## Hf10Sb4SnV [C2, monoclinic], Ta dopant on a Hf site (Ta_Hf) (6-fold site), 1/20 substitution
PBEsol results
substitution energy E_sub: 0.5 eV

## CdHg2Te4Zn [P-42m, tetragonal], In dopant on a Zn site (In_Zn), 1/4 substitution
LDA results
remark: doubtful: it includes the strain energy of another functional's geometry
substitution energy E_sub: 0.3 eV

## Bi2O9Si3 [P63/m, hexagonal], Ru dopant on a Bi site (Ru_Bi), 1/4 substitution
PBEsol results
substitution energy E_sub: 4.1 eV

## PtS3Se3Sn2 [P3m1, trigonal], Sb dopant on a Sn site (Sb_Sn) (site 2 of 2), 1/8 substitution
rVV10 results
substitution energy E_sub: 0.7 eV

## HgTe [P3221], Bi substituting for Hg, 1 in 12
r2SCAN results
substitution energy E_sub: 0.6 eV

## TiMo3Se8 [Pmm2], P substituting for Se (site 3 of 4), 1 in 16
r2SCAN+rVV10 results
substitution energy E_sub: 1.3 eV

## scandium oxybromide (ScOBr), Lu dopant on a Sc site (Lu_Sc) in a sheet, 1/8 substitution
LDA results
remark: doubtful: it includes the strain energy of another functional's geometry
substitution energy E_sub: 0.0 eV

## In2Ga3As4Sb [F222], Mg substituting for In, 1 in 6
r2SCAN results
substitution energy E_sub: -0.3 eV

## HgSeTe7Zn7 [Pm, monoclinic], Bi dopant on a Te site (Bi_Te) (site 3 of 7), 1/14 substitution
PBEsol results
substitution energy E_sub: 1.4 eV

## As3CsRb [Fmmm, orthorhombic], K dopant on a Cs site (K_Cs), 1/6 substitution
PBEsol results
substitution energy E_sub: 0.2 eV

## Fe2TiZr [P4/mmm, tetragonal], Mg dopant on a Ti site (Mg_Ti), 1/8 substitution
r2SCAN results
remark: doubtful
substitution energy E_sub: 1.4 eV

## Hf2S5Te3Zr2, As dopant on a S site (As_S) (site 3 of 5) in a sheet, 1/15 substitution
MACE-MPA-0 (machine-learned potential) results
substitution energy E_sub: 2.2 eV

## BaCu4P2 [C2/m, monoclinic], As dopant on a P site (As_P), 1/10 substitution
HSE06 results
remark: doubtful: it includes the strain energy of another functional's geometry
substitution energy E_sub: 0.1 eV

## In3GaSe4 [R3m], Bi substituting for Se (site 3 of 4), 1 in 16
r2SCAN+D3(BJ) results
substitution energy E_sub: 1.9 eV

## KLi2As [R-3m], Ge substituting for As, 1 in 16
r2SCAN+D3(BJ)-ATM results
substitution energy E_sub: 2.6 eV

## IrSnY [Pnma, orthorhombic], Cu dopant on an Ir site (Cu_Ir), 1/8 substitution
PBEsol results
substitution energy E_sub: 0.8 eV

## In3Al3P2As4 [P3m1], Ge substituting for P (next to 4 Al), 1 in 6
PET-OMat-S (machine-learned potential) results
substitution energy E_sub: 1.5 eV

## TeSe3O [P1], As substituting for Se (site 4 of 6), 1 in 18
AM05 results
remark: doubtful: it includes the strain energy of another functional's geometry
substitution energy E_sub: 1.1 eV

## kesterite Cu2GeTe4Zn, Na dopant on a Cu site (Na_Cu) (site 2 of 2), 1/8 substitution
optB88-vdW results
remark: doubtful: it includes the strain energy of another functional's geometry
substitution energy E_sub: -1.0 eV

## Ni12P7Y2 [P-6, hexagonal], S dopant on a P site (S_P) (3-fold site), 1/14 substitution
r2SCAN+rVV10 results
substitution energy E_sub: 0.4 eV

## B3Ru7 [P63mc, hexagonal], Cd dopant on a Ru site (Cd_Ru) (site 1 of 3), 1/28 substitution
r2SCAN+SOC results
remark: doubtful: it includes the strain energy of another functional's geometry
substitution energy E_sub: 1.5 eV

## BiGe2InTe5 [P3m1, trigonal], Pb dopant on an In site (Pb_In), 1/4 substitution
HSE06 results
remark: doubtful: it includes the strain energy of another functional's geometry
substitution energy E_sub: 0.0 eV

## Se8SiTa4 [F-43m, cubic], Bi dopant on a Si site (Bi_Si), 1/4 substitution
r2SCAN+SOC results
remark: doubtful: it includes the strain energy of another functional's geometry
substitution energy E_sub: -0.4 eV

## BiK2ScTe4 [P2/m, monoclinic], Pb dopant on a Bi site (Pb_Bi), 1/4 substitution
PBEsol results
substitution energy E_sub: 0.5 eV

## germanium disulfide (GeS2) [Fdd2, orthorhombic], Ti dopant on a Ge site (Ti_Ge) (site 1 of 2), 1/12 substitution
r2SCAN results
substitution energy E_sub: -2.3 eV

## GeN8Si3Sn2 [Cm, monoclinic], O dopant on a N site (O_N) (site 1 of 6), 1/16 substitution
r2SCAN+rVV10 results
remark: doubtful: it includes the strain energy of another functional's geometry
substitution energy E_sub: -1.5 eV

## CdAs2 [I4122], Bi substituting for Cd, 1 in 8
MACE-MPA-0 (machine-learned potential) results
substitution energy E_sub: 0.6 eV

## Cu7Zn [Fm-3m], Ga substituting for Zn, 1 in 4
r2SCAN results
substitution energy E_sub: -0.1 eV

## InTi3 [Pm-3n, cubic], Cd dopant on an In site (Cd_In), 1/8 substitution
PET-OMat-S (machine-learned potential) results
substitution energy E_sub: 0.6 eV

## eta-Cu3OTi3, Ag dopant on a Ti site (Ag_Ti), 1/12 substitution
SevenNet-l3i5 (machine-learned potential) results
substitution energy E_sub: 1.4 eV

## Hf2CrN3 [P-3m1], Co substituting for Cr, 1 in 8
SCAN+rVV10 results
remark: doubtful: it includes the strain energy of another functional's geometry
substitution energy E_sub: 0.7 eV

## thallium bromide (TlBr) [P63/mmc, hexagonal], Hg dopant on a Tl site (Hg_Tl), 1/18 substitution
r2SCAN+rVV10 results
substitution energy E_sub: 1.8 eV